Calculated properties

## RbAu2PS4 (I222), on the lattice of RbAu2PSe4
PBEsol results
computed lowest direct band-gap energy E_dir: 1.759 eV

## GaAsO4 (C2221), on the lattice of GaPO4
HSE06 results
mean nearest-neighbour distance: 1.701 angstrom
mean distance d_avg of the 4 nearest atoms from the As site: 1.675 angstrom

## MgZn₂Te₃ (Cmc2₁, No. 36)
HSE06 results
computed bandgap: 2.50 eV

## FePt₂ (Immm, No. 71)
HSE06 results
remark: doubtful: it relaxed to a cell whose proportions differ from the given one's by over 8%
formation energy per atom: -0.45 eV per atom

## SnBr2 (C2/m), +1.5% uniaxial strain along [100]
r2SCAN+rVV10 results
volume: 31.3 Å³/atom

## ScAl₂Si₂ (P3̄m1, No. 164)
r2SCAN results
DOS within ~0.2 eV of E_F: 0.344 states/eV per atom
intraband plasma frequency ω_p (isotropic average): 4.541 eV
ab-plane unscreened plasma frequency: 5.476 eV
intraband plasma frequency ω_p (E ∥ c): 1.375 eV
direction-averaged ρλ: 17.00 10⁻¹⁶ Ω m²
basal-plane resistivity scaling figure of merit (ρ_0λ): 11.84 10⁻¹⁶ Ω m²

## Sr₃Zn₄ (Immm, No. 71)
HSE06 results
DOS within ~0.2 eV of E_F: 0.718 states/eV per atom

## GaSBr (C2/m, No. 12)
r2SCAN+rVV10 results
reciprocal of the direction-averaged inverse hole effective mass: 0.855 m_0

## ordered Ga₁.₅Al₀.₅PBi (P3m1, No. 156)
r2SCAN results
crystallographic density D_x: 5.783 g/cm3
mean nearest-neighbour distance: 2.469 angstrom
lattice constant a: 4.148 angstrom
c-axis lattice parameter: 13.80 angstrom
mean distance d_avg of the 4 nearest atoms from the Bi site: 2.668 angstrom

## MoVS₃Te (P3m1, No. 156)
optB88-vdW results
DOS within ~0.2 eV of E_F: 0.275 states/eV per atom
spin polarisation near the Fermi level: -51.28 %
maximum local spin moment: 0.701 μB

## ZrNbGa (I4/mmm, No. 139)
r2SCAN+SOC results
computed bandgap: 0.00 eV

## Sc3AlO (Cmmm)
MACE-MPA-0 (machine-learned potential) results
volume: 17.1 Å³/atom

## Ac₄N₂O₃ (C2/m, No. 12)
HSE06 results
lowest zone-center optical phonon frequency (negative if imaginary): 49.18 cm^-1

## RbCu₂AgTeSe (Cm, No. 8)
MACE-MPA-0 (machine-learned potential) results
Voigt–Reuss–Hill shear modulus: 6.90 GPa
E_Hill: 17.78 GPa
highest Γ-point phonon frequency of the simulation cell: 299.1 cm^-1
alloy formation enthalpy from the P3m1 parent compounds RbCu₃TeSe and RbAg₃TeSe: 0.405 meV per atom
ν_VRH: 0.289
longitudinal sound velocity v_l (polycrystalline): 2.256 km s⁻¹

## Sr₂IrZn (R3m, No. 160)
LDA results
volume: 29.5 Å³/atom

## Mg₃SnO (Pm3̄m, No. 221)
r2SCAN+SOC results
volume: 16.4 Å³/atom